Calculated properties

* SiGeBi6O14 [C2, #5]: DFT (PBEsol) (remark: doubtful: the cell and its end members may not have kept one structure) mixing energy relative to GeBi3O7 and SiBi3O7 in the C2221 structure -1.131 meV atom⁻¹